First-principles data

PtNi₂, (010) thin film, approximately 11 Å thick by PBEsol -> DOS near EF (about ±0.2 eV) 1.493 states/eV per atom, spin polarisation in the vicinity of the Fermi level -63.67 %, largest local spin magnetic moment μ_spin 0.795 μ_B
Se (elemental selenium) (Pm3̄m, no. 221), (111) facet, film thickness 16.1 Å by r2SCAN+D3(BJ)-ATM (remark: doubtful) -> DOS near EF (about ±0.2 eV) 0.530 states/eV per atom
Ti₅Pd (P4/mmm, no. 123) by PBEsol -> DOS near EF (about ±0.2 eV) 1.264 states/eV per atom, arithmetic mean of the Voigt and Reuss shear moduli 46.54 GPa, Young's modulus E in the Hill approximation 124.8 GPa, stiffness matrix element C11 211.6 GPa, stiffness matrix element C12 63.12 GPa, stiffness matrix element C13 117.1 GPa
Ir₂Ni (110) surface (Immm, no. 71), film thickness 13.0 Å by r2SCAN -> DOS near EF (about ±0.2 eV) 1.113 states/eV per atom
B1 thorium(IV) carbide (001) surface, film thickness 13.2 Å by HSE06 -> DOS near EF (about ±0.2 eV) 0.184 states/eV per atom
Mn₂Ag₂AlS₆ (010) surface (C2/m, no. 12), film thickness 5.1 Å by PBEsol -> DOS near EF (about ±0.2 eV) 0.429 states/eV per atom, spin polarisation in the vicinity of the Fermi level -16.48 %, largest local spin magnetic moment μ_spin 2.952 μ_B
LaPt₄CuGa₂ (112̄0) surface (R3̄m, no. 166), film thickness 8.5 Å by HSE06 -> DOS near EF (about ±0.2 eV) 0.424 states/eV per atom
Mn₃Ga₂Al₂ (C2/m, no. 12) by HISS -> DOS near EF (about ±0.2 eV) 0.323 states/eV per atom, spin polarisation in the vicinity of the Fermi level -24.99 %, largest local spin magnetic moment μ_spin 3.953 μ_B
Ru₄Ni (010) surface (Immm, no. 71), film thickness 3.7 Å by PBEsol -> DOS near EF (about ±0.2 eV) 1.775 states/eV per atom
Ta₂WB₂, (100) thin film, about 12 Å thick, orientation given in the ordered crystal's axes, with niobium in place of the outermost tantalum by HSE12s -> DOS near EF (about ±0.2 eV) 0.367 states/eV per atom
In₃AsS₂ (001) surface (Immm, no. 71), film thickness 11.9 Å by HSE06 -> DOS near EF (about ±0.2 eV) 0.263 states/eV per atom
Sn₅Te₆ (110) surface (C2/m, no. 12), film thickness 18.6 Å by LDA -> DOS near EF (about ±0.2 eV) 0.569 states/eV per atom